{"formula": "clean (110) surface of tungsten", "case": "triisobutylaluminium adsorbed, 1.48 nm² surface unit cell, gas-phase pressure of 10 Pa", "xc": "transition-state theory on r2SCAN+rVV10", "log10 of the equilibrium site occupancy (fraction of sites) by the intact molecule at 250 °C, neglecting reactions": 0.0}
{"formula": "a-SiO2 (4.1 OH/nm²)", "case": "MoCl5 adsorbed on a full inhibitor layer of benzotriazole (bound by benzotriazole + OH* → C6H4N3* + H2O; 2.1 per nm²), 1.45 nm² surface unit cell, gas-phase pressure of 10 Pa", "xc": "transition-state theory on rev-vdW-DF2//r2SCAN+rVV10", "remark": "not checked against measurements; one patch of a glass that a learned potential made; the slab has a lower form; with estimated vibrations", "log10 of the equilibrium site occupancy (fraction of sites) by the intact molecule at 400 °C, neglecting reactions": -7.8}
{"formula": "amorphous Si3N4 with surface densities of 4.3 NH2 and 4.3 NH per nm²", "case": "bis(ethylcyclopentadienyl)ruthenium adsorbed on a full inhibitor layer of methanesulfonic acid (bound by MeSO3H + NH2* → CH3SO3* + NH3; 3.4 per nm²), less one molecule per cell,, 1.16 nm² surface unit cell, gas-phase pressure of 10 Pa", "xc": "transition-state theory on ωB97M-V//r2SCAN+rVV10", "remark": "not checked against measurements; one patch of a glass that a learned potential made; the slab has a lower form; with estimated vibrations", "log10 of the equilibrium site occupancy (fraction of sites) by the intact molecule at 250 °C, neglecting reactions": -5.3}
{"formula": "amorphous TiO2 with 4.1 OH per nm², carrying the product of O-H* + MoF6 → O-MoF5* + HF (with that O pulled off the surface in the product's settled form)", "case": "H2 adsorbed, 1.46 nm² cell, gas at 10 Pa", "xc": "transition-state theory on optB88-vdW//r2SCAN+rVV10", "remark": "not checked against measurements; one patch of a glass that a learned potential made; the precursor's own reaction is doubtful; the reference surface relaxed to a lower form", "log10 of the equilibrium site occupancy (fraction of sites) by the intact molecule at 250 °C, neglecting reactions": -6.9}
{"formula": "clean (0001) surface of ruthenium", "case": "bis(ethylcyclopentadienyl)ruthenium adsorbed on a full inhibitor layer of hexafluoroacetylacetone (enol) (bound by Hhfac → C5HO2F6* + ½ H2; 2.5 per nm²), less one molecule per cell,, 1.57 nm² surface unit cell, gas-phase pressure of 10 Pa", "xc": "transition-state theory on rev-vdW-DF2//r2SCAN+rVV10", "remark": "not checked against measurements; with estimated vibrations", "log10 of the equilibrium site occupancy (fraction of sites) by the intact molecule at 250 °C, neglecting reactions": -2.6}
{"formula": "bare Co(0001)", "case": "MoO2Cl2 adsorbed on a full inhibitor layer of butanethiol (bound by BuSH → C4H9S* + ½ H2; 6.1 per nm²), 1.47 nm² cell, gas at 10 Pa", "xc": "transition-state theory on optB88-vdW//r2SCAN+rVV10", "remark": "not checked against measurements; with estimated vibrations", "log10 of the equilibrium site occupancy (fraction of sites) by the intact molecule at 400 °C, neglecting reactions": -9.0}
{"formula": "clean (110) surface of molybdenum", "case": "tetrakis(dimethylamido)hafnium adsorbed on a full inhibitor layer of ethanol (bound by EtOH → C2H5O* + ½ H2; 5.9 per nm²), 1.54 nm² surface unit cell, gas-phase pressure of 10 Pa", "xc": "transition-state theory on r2SCAN+rVV10", "remark": "not checked against measurements; with estimated vibrations", "log10 of the equilibrium site occupancy (fraction of sites) by the intact molecule at 250 °C, neglecting reactions": -10.0}
{"formula": "bare TiN(100)", "case": "bis(ethylcyclopentadienyl)ruthenium adsorbed on a full inhibitor layer of 1,2,4-triazole (bound by triazole → C2H2N3* + ½ H2; 5.6 per nm²), 1.78 nm² cell, gas at 10 Pa", "xc": "transition-state theory on r2SCAN+rVV10", "remark": "not checked against measurements; with estimated vibrations", "log10 of the equilibrium site occupancy (fraction of sites) by the intact molecule at 250 °C, neglecting reactions": -5.5}
{"formula": "hydroxylated m-ZrO2(-111) surface (4.5 bridging OH/nm²)", "case": "MoO2Cl2 adsorbed on a full inhibitor layer of acetic acid (bound by AcOH + OH* → C2H3O2* + H2O; 4.5 per nm²), less one molecule per cell,, 1.33 nm² surface unit cell, gas-phase pressure of 10 Pa", "xc": "transition-state theory on r2SCAN+rVV10", "remark": "not checked against measurements; with estimated vibrations", "log10 of the equilibrium site occupancy (fraction of sites) by the intact molecule at 400 °C, neglecting reactions": 0.0}
{"formula": "clean (111) surface of copper", "case": "tetrakis(dimethylamido)hafnium adsorbed on a full inhibitor layer of HCOOH (bound by HCOOH → CHO2* + ½ H2; 6.7 per nm²), less one molecule per cell,, 1.48 nm² surface unit cell, gas-phase pressure of 10 Pa", "xc": "transition-state theory on r2SCAN+rVV10", "remark": "not checked against measurements; the inhibitors move aside, over an unknown barrier; with estimated vibrations", "log10 of the equilibrium site occupancy (fraction of sites) by the intact molecule at 250 °C, neglecting reactions": -5.4}
{"formula": "amorphous Al2O3 with 7.2 OH per nm²", "case": "WF6 adsorbed on a full inhibitor layer of bis(dimethylamino)dimethylsilane (bound by SiMe2(NMe2)2 + H* → SiC4H12N* + C2H7N; 1.8 per nm²), 1.11 nm² cell, gas at 10 Pa", "xc": "transition-state theory on r2SCAN+rVV10", "remark": "not checked against measurements; one patch of a glass that a learned potential made; the slab has a lower form; with estimated vibrations", "log10 of the equilibrium site occupancy (fraction of sites) by the intact molecule at 400 °C, neglecting reactions": -9.6}
{"formula": "clean C54-TiSi2(001)", "case": "HfCl4 adsorbed on a full inhibitor layer of butanethiol (bound by BuSH → C4H9S* + H*; 5.1 per nm²), less one molecule per cell,, 1.57 nm² surface unit cell, gas-phase pressure of 10 Pa", "xc": "transition-state theory on r2SCAN+rVV10", "remark": "not checked against measurements; it binds more strongly between the inhibitors; rates may be too high at low temperature; the slab has a lower form; with estimated vibrations", "log10 of the equilibrium site occupancy (fraction of sites) by the intact molecule at 250 °C, neglecting reactions": -8.6}
{"formula": "bare WC(0001), ending in W", "case": "bis(ethylcyclopentadienyl)ruthenium adsorbed on a full inhibitor layer of aniline (bound by aniline → C6H6N* + ½ H2; 3.4 per nm²), less one molecule per cell,, 0.88 nm² surface unit cell, gas-phase pressure of 10 Pa", "xc": "transition-state theory on rev-vdW-DF2//r2SCAN+rVV10", "remark": "not checked against measurements; crowded by its periodic images; with estimated vibrations", "log10 of the equilibrium site occupancy (fraction of sites) by the intact molecule at 250 °C, neglecting reactions": -3.5}
{"formula": "amorphous WO3 with 4.1 OH per nm² (a model of tungsten's native oxide)", "case": "MoO2Cl2 adsorbed on a full inhibitor layer of butanethiol (bound by BuSH + OH* → C4H9S* + H2O; 4.1 per nm²), 1.46 nm² cell, gas at 10 Pa", "xc": "transition-state theory on HSE06-D3(BJ)//r2SCAN+rVV10", "remark": "not checked against measurements; one patch of a glass that a learned potential made; with estimated vibrations", "log10 of the equilibrium site occupancy (fraction of sites) by the intact molecule at 400 °C, neglecting reactions": -7.3}
{"formula": "wurtzite CoO(0001) with 5.7 bridging OH per nm² (a model of cobalt's native oxide)", "case": "bis(ethylcyclopentadienyl)ruthenium adsorbed on a full inhibitor layer of aniline (bound by aniline + OH* → C6H6N* + H2O; 3.6 per nm²), less one molecule per cell,, 1.40 nm² cell, gas at 10 Pa", "xc": "transition-state theory on rev-vdW-DF2//r2SCAN+rVV10", "remark": "not checked against measurements; the reference layer relaxed to a lower form; this method nearly closes the oxide's gap; with estimated vibrations", "log10 of the equilibrium site occupancy (fraction of sites) by the intact molecule at 250 °C, neglecting reactions": -5.5}
{"formula": "a-HfO2 (6.7 OH/nm²)", "case": "HfCl4 adsorbed on a full inhibitor layer of ethanethiol (bound by EtSH + OH* → C2H5S* + H2O; 3.3 per nm²), less one molecule per cell,, 1.19 nm² surface unit cell, gas-phase pressure of 10 Pa", "xc": "transition-state theory on ωB97M-V//r2SCAN+rVV10", "remark": "not checked against measurements; one patch of a glass that a learned potential made; with estimated vibrations", "log10 of the equilibrium site occupancy (fraction of sites) by the intact molecule at 250 °C, neglecting reactions": 0.0}